1. VPO$_4$F [No. 2], neutral $\mathrm{v_{P}}$, supercell of 28 atoms: PBE0-1/3 (remark: doubtful) computed widest gap near the Fermi level 3.116 eV
2. InGa$_3$PAs$_3$ [No. 160], (11$\bar{2}$0) slab, 10.1 Å slab: DFT (r2SCAN) surface energy 0.64 J/m²
3. Mg-Y-Hg-Tl compound MgYHgTl [No. 44]: DFT (PBEsol) lattice constant a 5.070 Å, lattice constant b 5.100 Å, lattice constant c 7.197 Å, density 9.248 g/cm³, mean distance to the nearest neighbour 3.102 Å, mean distance from Tl to its 8 nearest neighbours 3.115 Å
4. CrPd3Cu3 [P63/m]: DFT (PBEsol) (remark: not the ground state) elastic constant C13 106.5 GPa, elastic constant C33 290.8 GPa, elastic constant C44 38.82 GPa, largest spin moment on one atom 2.957 μB, Poisson's ratio (Hill average) 0.356, longitudinal speed of sound in a polycrystal 4.924 km/s